{"formula": "In₀.₂₅Al₀.₇₅P₀.₈₇₅Sb₀.₁₂₅/Ge heterojunction, pseudomorphic on Ge(110)", "xc": "HSE06 + SOC", "remark": "this method failed a lab check: barrier for electrons", "electron barrier from the first layer into the second [eV]": -0.0307}